DFT results

- SrV2O5 [Pmmn, no. 59], (101)-oriented surface: r²SCAN ionization potential 3.94 eV